Computed values

When AlInMnNi (P4/mmm) (+1% biaxial strain in the (001) plane) is calculated with r2SCAN, the density of states within about 0.2 eV of the Fermi energy is 0.444 states/eV per atom, the spin polarization near E_F is -8.34 % and the max. atomic spin moment m_s is 3.398 μ_B. We ran PBEsol on La2MnHfO6 (P4/mmm) (at 3 GPa) and found that its density of states within about 0.2 eV of the Fermi energy is 0.374 states/eV per atom, its spin polarization near E_F is -50.60 % and its max. atomic spin moment m_s is 2.246 μ_B. When Co4HfTiGe4 (Cmmm) is calculated with PBE, the density of states within about 0.2 eV of the Fermi energy is 0.684 states/eV per atom, the G_H is 65.28 GPa, the E_Hill is 172.1 GPa, the ν_H is 0.318, the isotropic aggregate V_P is 5.309 km/s and the S-wave velocity of the polycrystalline material is 2.742 km/s. When Pb2SbVO6 (Amm2) is calculated with LDA, the density of states within about 0.2 eV of the Fermi energy is 0.309 states/eV per atom, the spin polarization near E_F is 80.08 % and the max. atomic spin moment m_s is 1.285 μ_B. When VZn3 (Pm-3m) is calculated with r2SCAN, the density of states within about 0.2 eV of the Fermi energy is 0.464 states/eV per atom and the Fermi velocity averaged over the Fermi surface is 3.842 10⁵ m/s. We ran r2SCAN on YPtIn (P-62m) and found that its density of states within about 0.2 eV of the Fermi energy is 0.653 states/eV per atom. We ran PBE on In2NAs (P3m1) and found that its density of states within about 0.2 eV of the Fermi energy is 0.187 states/eV per atom and its Fermi velocity averaged over the Fermi surface is 3.935 10⁵ m/s. When NbWMoS6 (Cm) is calculated with optB86b-vdW, the density of states within about 0.2 eV of the Fermi energy is 0.341 states/eV per atom. We ran SCAN on TaMoN2 (P-6m2) and found that its density of states within about 0.2 eV of the Fermi energy is 0.443 states/eV per atom and its Fermi velocity averaged over the Fermi surface is 4.833 10⁵ m/s. When WHfS3Te (P3m1) is calculated with MS2, the density of states within about 0.2 eV of the Fermi energy is 0.415 states/eV per atom. We ran LDA on VSnS4 (P-3m1) (remark: doubtful) and found that its density of states within about 0.2 eV of the Fermi energy is 0.343 states/eV per atom and its spin polarization near E_F is 71.90 %. We ran optB88-vdW on Ba2HgCuO4 (P4/mmm) (+2.4% biaxial strain in the (100) plane, other dimensions held) and found that its density of states within about 0.2 eV of the Fermi energy is 0.091 states/eV per atom. When CsCl-type NiMn is calculated with PBE, the density of states within about 0.2 eV of the Fermi energy is 0.737 states/eV per atom, the spin polarization near E_F is -58.84 % and the max. atomic spin moment m_s is 3.512 μ_B. When Pt2PAsSe6 (Cm) is calculated with LDA, the density of states within about 0.2 eV of the Fermi energy is 0.565 states/eV per atom. When AuIn2Sb2 (P-3m1) (at 2 GPa) is calculated with PBE, the density of states within about 0.2 eV of the Fermi energy is 0.541 states/eV per atom. We ran PBE+D3(BJ)-ATM on NbO2 (I41/amd) (-1.5% biaxial strain in the (001) plane, other dimensions held) and found that its density of states within about 0.2 eV of the Fermi energy is 0.224 states/eV per atom, its E_strain is 12.41 meV atom⁻¹ and its mean in-plane stress (negative in compression) is -11.89 GPa. When Hf2Ge (I4/mcm) (+2% biaxial strain in the (001) plane) is calculated with optB88-vdW, the density of states within about 0.2 eV of the Fermi energy is 0.407 states/eV per atom and the mean in-plane stress (negative in compression) is 4.850 GPa. When Pd4V2Si3 (Amm2) is calculated with PBE, the density of states within about 0.2 eV of the Fermi energy is 0.532 states/eV per atom. When a 2D sheet of ordered Ta0.5Nb0.5SSe (+1% uniaxial strain along a shortest lattice vector) is calculated with PBE, the density of states within about 0.2 eV of the Fermi energy is 0.513 states/eV per atom. When Hf2Zr2Si3Ge (Pm) (+2.4% biaxial strain in the (001) plane) is calculated with SCAN, the density of states within about 0.2 eV of the Fermi energy is 0.258 states/eV per atom. When AgCuSe (P4/nmm) (+1.5% uniaxial strain along [110]) is calculated with LDA (VWN) (remark: doubtful), the density of states within about 0.2 eV of the Fermi energy is 0.106 states/eV per atom. When CGeSi4 (Imm2) (+3% uniaxial strain along [100]) is calculated with PBEsol, the density of states within about 0.2 eV of the Fermi energy is 0.111 states/eV per atom, the E_strain is 6.882 meV atom⁻¹ and the uniaxial stress σ (positive in tension) is 4.281 GPa. When HfZr2TiN4 (Imm2) (-0.75% biaxial strain in the (001) plane) is calculated with PBE, the density of states within about 0.2 eV of the Fermi energy is 0.281 states/eV per atom, the E_strain is 2.356 meV atom⁻¹ and the mean in-plane stress (negative in compression) is -4.315 GPa. When a sheet of Sn2S3Se (on the lattice of Mo2S3Se) is calculated with PBEsol, the density of states within about 0.2 eV of the Fermi energy is 0.259 states/eV per atom. We ran PBEsol on TbH2 (Fm-3m) (-2.25% biaxial strain in the (111) plane, other dimensions held) (remark: not the ground state; doubtful: the cells may differ in a second way, such as a distortion that only some of them made, so their differences needn't come from the stated change) and found that its density of states within about 0.2 eV of the Fermi energy is 3.263 states/eV per atom. We ran PBEsol on FeCoPdNi (Pmmm) (+1.5% uniaxial strain along [010]) and found that its density of states within about 0.2 eV of the Fermi energy is 0.767 states/eV per atom, its spin polarization near E_F is -62.36 %, its max. atomic spin moment m_s is 2.907 μ_B, its E_strain is 1.079 meV atom⁻¹ and its uniaxial stress σ (positive in tension) is 2.281 GPa. We ran LDA on MoVS4 (P-6m2) and found that its density of states within about 0.2 eV of the Fermi energy is 0.510 states/eV per atom and its max. atomic spin moment m_s is 0.001 μ_B. We ran vdW-DF-cx on NbWO5 (I4mm) and found that its density of states within about 0.2 eV of the Fermi energy is 0.269 states/eV per atom. When ordered Si0.5Sn0.5 (P-3m1) is calculated with PBEsol, the density of states within about 0.2 eV of the Fermi energy is 0.292 states/eV per atom. We ran PBE+D3(BJ) on NaGaSSe (P3m1) and found that its density of states within about 0.2 eV of the Fermi energy is 0.586 states/eV per atom. We ran RPBE on rock-salt HfC (Fm-3m) and found that its density of states within about 0.2 eV of the Fermi energy is 0.140 states/eV per atom. When ZrCoH3 (Cmcm) (spins ferromagnetic) is calculated with PBEsol, the density of states within about 0.2 eV of the Fermi energy is 0.465 states/eV per atom, the spin polarization near E_F is 4.23 % and the max. atomic spin moment m_s is 0.267 μ_B.